DFT results

At the PBE level, the (11-20) facet of AgNi [P-6m2, #187] (5.5 Å film) shows a WF of 4.3 eV.
According to LDA, a 2D form of Ni2STe [R3m, #160] (2 layers) (remark: doubtful) has a WF of 5.4 eV.
At the r2SCAN level, the (100) facet of FeB-type hafnium monosilicide [Pnma, #62] (10.3 Å film) shows a WF of 2.7 eV.
At the LDA level, the (100) facet of NiPtSi2 [Pmn21, #31] (3.5 Å film) shows a WF of 5.1 eV.
At the PBEsol level, the (101) facet of Cu3Ba2LuO6 [P4/mmm, #123] (7.2 Å film) shows a WF of 3.4 eV.
According to PBEsol, the (100) facet of CuAgZr4 [C2/m, #12] (11.4 Å film) has a WF of 3.9 eV.
At the PBEsol level, a neutral Se monovacancy (site 1 of 3) in a sheet of Sb4SSe5 (20-atom cell) shows a WF of 4.6 eV.
At the PBE level, a (001) surface slab of manganese ditelluride (about 8 Å thick) shows a WF of 4.9 eV.
At the PBEsol level, the (0001) surface of RuCo2 [P-3m1] (18.3 Å film) (remark: not the ground state) shows a WF of 5.1 eV.
According to WC, a Ge-for-Sb substitution (site 1 of 2) in a sheet of BiScSb2Te6 (1 in 4) (remark: doubtful) has a WF of 4.9 eV.
At the LDA level, the (110) facet of PtIr4 [I4/m, #87] (8.6 Å film) shows a WF of 5.5 eV.
At the r²SCAN+rVV10 level, a 2D form of HfTeS shows a WF of 5.0 eV.
In experiments on the (001) surface of Ni (Fm-3m), the work function is 5.22 eV ((001) face). At the PBEsol level, the (001) surface of Ni [Fm-3m] (8.7 Å film) shows a WF of 5.0 eV.
At the PBEsol level, the (10-10) facet of ReTiSi [P-62m, #189] (19.5 Å film) shows a WF of 4.6 eV.
At the optB86b-vdW level, a (110) film of YAuPb (about 10 Å thick) shows a WF of 3.9 eV.
According to PBE, the (001) facet of B1 yttrium bismuthide (12.5 Å film) has a WF of 4.0 eV.
At the r2SCAN level, the (100) facet of InAu3 [Pmmn, #59] (7.1 Å film) shows a WF of 4.7 eV.
At the LDA level, a 2D form of TaHfSe4 [C2/m, #12] (2 layers) shows a WF of 5.1 eV.
According to r2SCAN, a Te-for-I substitution in a sheet of ZrPI (25% Te) (remark: doubtful) has a WF of 6.6 eV.
At the RPBE level, a (100) surface slab of MoNb (about 8 Å thick) shows a WF of 3.6 eV.
At the rev-vdW-DF2 level, the (010) facet of TiGeSi [Fdd2, #43] (6.5 Å film) shows a WF of 4.3 eV.
At the r²SCAN+rVV10 level, a sheet of Hf2ZrSe3Te3 [Cm] (2 layers) shows a WF of 5.0 eV.
Measurements on WN (phase not stated) find a work function of 5 eV. According to vdW-DF-C09, the (11-20) facet of WC-type tungsten mononitride (7.1 Å film) has a WF of 4.4 eV.
Measurements on NiSi2 (Fm-3m) find a work function of 5.03 eV. According to PBE, the (111) facet of nickel disilicide [Fm-3m, #225] (12.6 Å film) has a WF of 4.6 eV.